First-principles data

Calculations on hcp palladium (space group No. 194) (strained +6.75% in shear between [1-100] and [0001]) with GGA-PBEsol yield a min. optical phonon freq. at Γ (imag. as negative) of 57.94 cm⁻¹.